Computed values

- HoSbO4 (space group P21/c): r2SCAN electron band mass 0.51 m₀
- magnesium rhodium germanide Mg4Rh7Ge6 (space group Im-3m, No. 229): r2SCAN unscreened plasma energy of the conduction electrons 3.47 eV, lowest plasmon frequency 18.17 eV, αs (opaque sample) 45 %, daylight transmission at 10 nm thickness 22 %, mean imaginary dielectric constant ε₂ due to interband transitions at wavelengths of 800 to 2500 nm 29
- calcium lanthanum cobalt oxide CaLaCoO4 (space group I4mm, No. 107): r²SCAN+U elastic modulus c11 342 GPa, elastic modulus c12 63.6 GPa, elastic modulus c13 105 GPa, elastic modulus c33 301 GPa, elastic modulus c44 86.6 GPa, elastic modulus c66 79.8 GPa
- calcium zinc hafnium sulfide Ca2ZnHfS5 (space group Cmc2_1, No. 36): r2SCAN bandgap pressure coefficient αP -99.3 meV/GPa, calculated slope of Eg versus the natural logarithm of volume 4.28 eV, calculated direct-gap volume deformation potential aV 4.13 eV, bulk modulus of elasticity 43.1 GPa
- barium aluminum sulfide BaAl4S7 (space group Pmn2_1, No. 31): r²SCAN shifted to the HSE06 gap RI at 589 nm (along a) 2.23, refractive index along the b axis at 589 nm 2.21, refractive index along the c axis at 589 nm 2.21
- Ca2IrAgC (space group P4/mmm): r2SCAN wavelength of the reflectance dip 600 nm, reflectance R(λ_dip) 34 %
- rubidium molybdenum fluoride Rb2MoF6 (space group P-3m1, No. 164): r²SCAN+U shifted to the HSE06 gap calculated energy difference ΔE (absorption onset minus band gap) 3.23 eV, threshold energy for direct absorption of 10 per micrometer 5.53 eV, α at 589 nm (direct transitions only) 0.00 per μm, ideal solar cell efficiency η (thickness L = 0.5 μm, direct absorption) 1.4 %
- AgAs2O6 (space group C2/c, No. 15): r²SCAN shifted to the HSE06 gap refractive index along the b axis at 589 nm 2.55, refractive index at 589 nm at 4° to the c axis 2.62, 589 nm index of refraction with vibration direction approximately normal to (100) 2.84
- PrTe2Se (space group Cmcm, No. 63): r²SCAN+rVV10 mean energy of the filled selenium 4p states measured from the Fermi level -2.72 eV
- intermetallic LiZrPdGa (space group F-43m, No. 216): r2SCAN VB1–VB2 splitting 0.32 eV
- intermetallic GdY3Ag4 (space group P4/mmm, No. 123): r2SCAN average partial charge on gadolinium by Bader partitioning 1.39 e, average partial charge on yttrium by Bader partitioning 1.59 e, average partial charge on silver by Bader partitioning -1.54 e
- lutetium telluride Lu8Te (space group P-62m, No. 189): r2SCAN n(Lu 5d) per atom summed over filled states 2.1, mean energy of the filled lutetium 5d states measured from the Fermi level -1.30 eV, n(Lu 4f) per atom summed over filled states 14, mean energy of the filled lutetium 4f states measured from the Fermi level -5.12 eV, n(Te 5s) per atom summed over filled states 1.6, mean energy of the filled tellurium 5s states measured from the Fermi level -12.69 eV
- barium gallium oxide BaGa4O7 (space group P6_3/m, No. 176): r2SCAN n(O 2p) per atom summed over filled states 5.0, DOS-weighted average of E − E_VBM over occupied O 2p states -1.81 eV
- ordered Y3GeTe1.5Se0.5 (space group C2/m, No. 12): r²SCAN+rVV10 real permittivity ε′ at 633 nm 6.0, imaginary dielectric function ε2(633 nm) 9.4
- ordered Mg0.5Hg0.5S (space group Cm, No. 8): r2SCAN VB1–VB2 splitting 0.06 eV
- calcium magnesium molybdenum oxide Ca2MgMoO6 (space group C2/m, No. 12): HSE06 calculated direct band gap 3.71 eV, calculated energy gap including spin-orbit interaction 3.71 eV
- lacunar spinel Ta4GaSe8: r2SCAN real permittivity ε′ at 633 nm 11, imaginary dielectric function ε2(633 nm) 9.1
- lanthanum zinc carbide La6Zn2C (space group P2_1/c, No. 14): r2SCAN net magnetic moment μ 0.04 μB per atom
- C16H10BrN4O3Re (space group P-1, No. 2): r²SCAN+rVV10 formation enthalpy -0.16 eV atom⁻¹
- TaCoNiPt (space group Pmmm): r2SCAN bulk modulus K 241 GPa
- erbium protactinium molybdenum oxide ErPaMoO6 (space group P4_2nm, No. 102): r2SCAN magnitude of the Mo spin magnetic moment with spin-orbit coupling, excluding 4f moments 1.04 μ_B, total spin moment without the 4f contribution (with SOC) 1.99 μB per formula unit
- BaNiGe3 (space group I4mm): r2SCAN ρλ along the worst axis 22.7 ×10⁻¹⁶ Ω m²
- Tl6Hg3SeS2 (space group C2/m, No. 12): r²SCAN+rVV10 mean atoms-in-molecules (AIM) basin volume for Hg 33.4 Å3, mean atoms-in-molecules (AIM) basin volume for Tl 28.3 Å3, mean atoms-in-molecules (AIM) basin volume for Se 31.4 Å3, mean atoms-in-molecules (AIM) basin volume for S 27.1 Å3
- Yb2Ru3RhSi4 (space group P-4m2): r2SCAN Fermi-level DOS including spin-orbit effects 1.38 per eV per atom
- intermetallic Ba2Au3ZnSn4 (space group P-4m2, No. 115): r2SCAN average partial charge on barium by Bader partitioning 1.31 e, average partial charge on gold by Bader partitioning -1.04 e, average partial charge on zinc by Bader partitioning -0.03 e, average partial charge on tin by Bader partitioning 0.13 e
- Sc2MnNi9 (space group P4/mmm): r2SCAN CIELAB lightness 82, a* value -2, colour coordinate b* 2, chroma C* 2
- RbMnS2O8 (space group C2/m, No. 12): r²SCAN+U distance to the convex hull 0.0 meV atom⁻¹, density 3.12 g/cc
- potassium manganese fluoride K2MnF4 (space group I4/mmm, No. 139): r²SCAN+U n(K 3p) per atom summed over filled states 6.0, DOS-weighted average of E − E_VBM over occupied K 3p states -12.77 eV, n(Mn 3d) per atom summed over filled states 5.2, DOS-weighted average of E − E_VBM over occupied Mn 3d states -1.76 eV, n(F 2p) per atom summed over filled states 5.8, DOS-weighted average of E − E_VBM over occupied F 2p states -4.08 eV
- CsK4GaO4 (space group Pbca): r2SCAN minimum Ga–O interatomic distance 1.89 Å, minimum K–O interatomic distance 2.64 Å, minimum Cs–O interatomic distance 2.92 Å
- zirconium tantalum ruthenium silicide ZrTaRu2Si2 (space group Pm, No. 6): r2SCAN (remark: metallic, and in good metals electrons carry most of the heat) B/G 2.12, longitudinal speed of sound 6.24 km/s, shear wave velocity 3.36 km/s, average sound velocity 3.75 km/s, TD 451 K, lower limit of lattice thermal conductivity 1.2 W/(m K)
- Ca4Ag2AuZn (space group R-3m): r2SCAN spectral width of the hyperbolic regime 0.00 eV, mean imaginary dielectric constant ε₂ due to interband transitions at wavelengths of 800 to 2500 nm 8.9
- calcium tantalum niobium nitride Ca3TaNb2N6 (space group C2/m, No. 12): r2SCAN plasma frequency 4.66 eV, Fermi velocity vF (rms) 5.14 ×10⁵ m/s, ρλ 12.2 ×10⁻¹⁶ Ω m², minimum plasma frequency 3.41 eV, plasma frequency along the direction where it is highest 5.20 eV, ρλ along the most favorable axis 9.75 ×10⁻¹⁶ Ω m²